Calculated properties

1. wurtzite-structured ZnO(0001) thin film with nitrogen-terminated MoN(0001) top and bottom electrodes shorted together, 8 cation planes thick, NiAs-type MoN strained to fit the film, abrupt single-domain model: PBEsol on r²SCAN+rVV10 geometries (remark: the same calculation in r2SCAN+rVV10 missed its lab check; an electrode reconstructed; carriers spilled into the film in r2SCAN+rVV10, so barriers and fields reflect a pinned band edge, not the interface; includes any change in the interface's bonding) change in electron Schottky barrier height on polarization reversal (P away from minus toward the electrode) 0.51 eV
2. wurtzite ZnO(0001) sandwiched between short-circuited Co(0001) electrodes, 8 cation planes thick, hcp Co strained to fit the film, abrupt single-domain model: LDA on r²SCAN+rVV10 geometries (remark: the same calculation in r2SCAN+rVV10 missed its lab check; an electrode reconstructed; carriers spilled into the film in r2SCAN+rVV10, so barriers and fields reflect a pinned band edge, not the interface; includes any change in the interface's bonding) change in electron Schottky barrier height on polarization reversal (P away from minus toward the electrode) -0.72 eV
3. short-circuited TiN(111)/Hf$_{0.5}$Zr$_{0.5}$O$_{2}$(001)/TiN(111) capacitor with a polar Pca2_1 film and Ti-terminated electrodes, 8 cation planes thick, ordered alloy, rock-salt TiN strained to fit the film, abrupt single-domain model, polarization counted from cubic fluorite, with 1 O removed for each outermost cation at its top interface, at the bottom electrode: PBEsol with a finer k-mesh on r²SCAN+rVV10 geometries (remark: the same calculation in r2SCAN+rVV10 missed its lab check; a band edge is near the Fermi level in r2SCAN+rVV10, so carriers may spill into the film; electrons in the film probably pin an interface's barrier; includes any change in the interface's bonding) change in electron Schottky barrier height on polarization reversal (P away from minus toward the electrode) 0.35 eV
4. HfN(110)/Pca2_1-Hf$_{0.5}$Zr$_{0.5}$O$_{2}$(001)/HfN(110) heterostructure under short-circuit boundary conditions, 8 cation planes thick, ordered alloy, rock-salt HfN strained to fit the film, abrupt single-domain model, polarization counted from cubic fluorite: TASK on r²SCAN+rVV10 geometries (remark: the same calculation in r2SCAN+rVV10 missed its lab check; the electrode is strained by up to 5.1%; electrons in the film probably pin an interface's barrier; includes any change in the interface's bonding) change in electron Schottky barrier height on polarization reversal (P away from minus toward the electrode) 0.62 eV
5. a shorted capacitor of polar (Pca21) ZrO2 (111) between Ru(0001) electrodes, 6 cation planes thick, hcp Ru strained to fit the film, abrupt single-domain model, polarization counted from cubic fluorite, with 1 O removed for each outermost cation at its top interface, at the top electrode: PBEsol with a finer k-mesh on r²SCAN+rVV10 geometries (remark: the same calculation in r2SCAN+rVV10 missed its lab check; includes any change in the interface's bonding) change in electron Schottky barrier height on polarization reversal (P away from minus toward the electrode) 0.19 eV
6. short-circuited TiN(111)/HfO$_{2}$(001)/TiN(111) capacitor with a polar Pca2_1 film and Ti-terminated electrodes, 8 cation planes thick, rock-salt TiN strained to fit the film, abrupt single-domain model, polarization counted from cubic fluorite, with 1/2 F added for each outermost cation at its top interface, at the bottom electrode: spin-polarized r²SCAN+rVV10 on geometries relaxed without spin (remark: the same calculation in r2SCAN+rVV10 missed its lab check; includes any change in the interface's bonding) change in electron Schottky barrier height on polarization reversal (P away from minus toward the electrode) -0.23 eV
7. a shorted capacitor of wurtzite Al0.86B0.14N (0001) between Al(111) electrodes, 8 cation planes thick, ordered alloy with zigzag chains of the rarer cation, fcc Al strained to fit the film, abrupt single-domain model: PBEsol with a finer k-mesh on r²SCAN+rVV10 geometries (remark: the same calculation in r2SCAN+rVV10 missed its lab check; the electrode is strained by up to 5.2%; an electrode reconstructed; includes any change in the interface's bonding) change in electron Schottky barrier height on polarization reversal (P away from minus toward the electrode) -0.04 eV
8. polar Pca2_1 Hf$_{0.5}$Zr$_{0.5}$O$_{2}$(001) slab between the (110) faces of two molybdenum electrodes shorted together, 8 cation planes thick, ordered alloy, bcc Mo strained to fit the film, abrupt single-domain model, polarization counted from cubic fluorite, with Mg in place of all the outermost cations and 1 O removed for each outermost cation at its top interface, at the bottom electrode: r²SCAN+rVV10 (remark: this method missed its lab check; includes any change in the interface's bonding) change in electron Schottky barrier height on polarization reversal (P away from minus toward the electrode) 0.30 eV, effective screening length of the metal–ferroelectric interface 0.026 angstrom
9. a shorted capacitor of wurtzite AlN (0001) between Cr(001) electrodes, 8 cation planes thick, bcc Cr strained to fit the film, abrupt single-domain model: spin-polarized r²SCAN+rVV10 on geometries relaxed without spin (remark: the same calculation in r2SCAN+rVV10 missed its lab check; sensitive to spin; includes any change in the interface's bonding) change in electron Schottky barrier height on polarization reversal (P away from minus toward the electrode) 0.16 eV
10. (0001)-oriented wurtzite Al$_{0.67}$Sc$_{0.33}$N between shorted (110)-oriented molybdenum electrodes, 8 cation planes thick, ordered alloy with zigzag chains of the rarer cation, bcc Mo strained to fit the film, single domain, with 1/3 O added for each outermost cation at its top interface, at the bottom electrode: RPBE on r²SCAN+rVV10 geometries (remark: the same calculation in r2SCAN+rVV10 missed its lab check; an interface reacted; includes any change in the interface's bonding) change in electron Schottky barrier height on polarization reversal (P away from minus toward the electrode) -0.41 eV
11. metal-ferroelectric-metal stack of (001)-oriented Pca2_1 Hf$_{0.5}$Zr$_{0.5}$O$_{2}$ and W(001) electrodes at zero bias, 8 cation planes thick, ordered alloy, bcc W strained to fit the film, abrupt single-domain model, polarization counted from cubic fluorite: PBEsol with a finer k-mesh on r²SCAN+rVV10 geometries (remark: the same calculation in r2SCAN+rVV10 missed its lab check; the electrode is strained by up to 5.2%; includes any change in the interface's bonding) change in electron Schottky barrier height on polarization reversal (P away from minus toward the electrode) -0.29 eV
12. short-circuited HfN(111)/HfO$_{2}$(001)/HfN(111) capacitor with a polar Pca2_1 film and N-terminated electrodes, 8 cation planes thick, rock-salt HfN strained to fit the film, abrupt single-domain model, polarization counted from cubic fluorite: LDA on r²SCAN+rVV10 geometries (remark: the same calculation in r2SCAN+rVV10 missed its lab check; the electrode is strained by up to 5.8%; an electrode reconstructed; includes any change in the interface's bonding) change in electron Schottky barrier height on polarization reversal (P away from minus toward the electrode) -0.29 eV
13. polar Pca2_1 HfO$_{2}$(111) slab between the (0001) faces of two ruthenium electrodes shorted together, 6 cation planes thick, hcp Ru strained to fit the film, abrupt single-domain model, polarization counted from cubic fluorite, with 1/2 O removed and 1/2 F added for each outermost cation at its top interface, at the bottom electrode: PBEsol on r²SCAN+rVV10 geometries (remark: the same calculation in r2SCAN+rVV10 missed its lab check; includes any change in the interface's bonding) change in electron Schottky barrier height on polarization reversal (P away from minus toward the electrode) -0.25 eV
14. a shorted capacitor of tetragonal (P4mm) PbZr0.5Ti0.5O3 (001) between Ru(0001) electrodes, 11 cation planes thick, ending in (Zr,Ti)O2, ordered alloy, hcp Ru strained to fit the film, abrupt single-domain model: LDA on r²SCAN+rVV10 geometries (remark: the same calculation in r2SCAN+rVV10 missed its lab check; includes any change in the interface's bonding) change in electron Schottky barrier height on polarization reversal (P away from minus toward the electrode) 0.26 eV
15. wurtzite-phase AlN (0001) layer between two grounded Ti-terminated TiN (111) contacts, 8 cation planes thick, rock-salt TiN strained to fit the film, abrupt single-domain model, with 1/3 N removed for each outermost cation at its top interface, at the bottom electrode: r²SCAN+rVV10 (remark: this method missed its lab check; sensitive to spin; includes any change in the interface's bonding) change in electron Schottky barrier height on polarization reversal (P away from minus toward the electrode) -0.36 eV, effective screening length of the metal–ferroelectric interface -0.012 angstrom
16. a shorted capacitor of polar (Pca21) Hf0.5Zr0.5O2 (001) between IrAl(110) electrodes, 8 cation planes thick, ordered alloy, CsCl-type IrAl strained to fit the film, abrupt single-domain model, polarization counted from cubic fluorite: RPBE on r²SCAN+rVV10 geometries (remark: the same calculation in r2SCAN+rVV10 missed its lab check; includes any change in the interface's bonding) change in electron Schottky barrier height on polarization reversal (P away from minus toward the electrode) -0.29 eV